First-principles data

CoNi3Cu6 [C2] was studied in HSE, where its net moment equals 0.45 μB/atom.